pyrite-type MgSe2 (space group #205), Se-site Sb (Sb_{Se}), growth conditions most conducive to defect formation | r2SCAN with HSE06 band edges | formation energy with Fermi level at valence band top (charge -1) 3.87 eV
ZnZrNb2O8 (space group #3), Zr-site Al (Al_{Zr}), growth conditions most conducive to defect formation | r2SCAN with HSE06 band edges (remark: further charges may be stable) | formation energy with Fermi level at valence band top (charge +1) 1.38 eV | formation energy with Fermi level at valence band top (charge -1) 2.79 eV